{"compound": "surface step MoO₂Br₂* + H* → MoO₂Br* + HBr* on the (111) face of molybdenum", "method": "optB88-vdW//rev-vdW-DF2", "remark": "the same calculation in rev-vdW-DF2 missed its lab check; probably too high; no saddle, and the path may rise further", "forward barrier on the proposed reaction coordinate, measured from the reactants adsorbed apart from each other [eV]": 2.33}